First-principles data

Experimentally, HfSiO4 (hafnon (zircon structure), I41/amd) has a formation enthalpy of -2050.6 kJ/mol, or -3.5422 eV/atom (298 K, drop solution calorimetry). Calculations on HfSiO4 (P21/c, no. 14) with SevenNet-l3i5+D3(BJ) (machine-learned potential) yield a formation energy of -3.0 eV per atom.
Calculations on LaYBr6 (P-6, no. 174) with MACE-MPA-0 (machine-learned potential) (remark: doubtful: it relaxed to a cell whose proportions differ from the given one's by over 8%) yield a formation energy of -2.1 eV per atom.
Calculations on Pb2CGe (R3m, no. 160) with WC yield a formation energy of 1.0 eV per atom.
With LDA, we obtain for B4AsPSb2 (R3m, no. 160) (1:1 superlattice) a formation energy of 0.2 eV per atom.
Calculations on ZrTiSi2 (P21/m, no. 11) (2:2 superlattice) with WC (remark: doubtful: it includes the strain energy of another functional's geometry) yield a formation energy of -0.9 eV per atom.
Calculations on HfMoCN (P3m1, no. 156) (3:3 superlattice) with LDA (remark: doubtful: it includes the strain energy of another functional's geometry) yield a formation energy of -0.7 eV per atom.
Calculations on Nb4AsP3 (Cm, no. 8) with PBE yield a formation energy of -0.9 eV per atom.
With AM05, we obtain for WGeSi (I4mm, no. 107) (remark: doubtful: it includes the strain energy of another functional's geometry) a formation energy of -0.2 eV per atom.